Zn₂SnO₄ (P₄₁₂₂) with 12.5% Ta substitution for Zn (3.1×10²¹ cm⁻³) (neutral dopant in a periodic supercell, site coordinated by 6 O, undoped r2SCAN lattice parameters, site symmetry 1, without SOC) was studied in r2SCAN (remark: not checked against measurements; its carriers are neither clearly free nor bound), where its centroid of the minority-spin Ta d resonance in the conduction band, measured from the valence band maximum equals 5.05 eV, its bottom of the minority-spin tantalum d level in the conduction band above the valence band edge equals 4.39 eV, its top of the minority-spin Ta d-derived conduction-band states, measured from the valence band maximum equals 5.76 eV, its minority-spin Ta d-level occupancy in the CB equals 0.0 % and its Ta character of the minority-spin Ta d resonance in the conduction band equals 51 %.